When Sc2Sn3 in Immm is calculated with PET-MAD-S 1.6 (machine-learned potential), the B0 is 72 GPa. We ran rev-vdW-DF2 on SrClI in C2/m and found that its B0 is 22 GPa.